First-principles data

Crystal & Space group & System & Theory & Remark & Formation energy [eV] \\
\hline
V$_2$Ru$_3$Ir$_3$ & P$\bar{6}$m2 & neutral iridium antisite on the vanadium site (site 2 of 2), 24-atom supercell, elemental reference states & HSE06 & doubtful: it includes the strain energy of another functional's geometry & 0.36 \\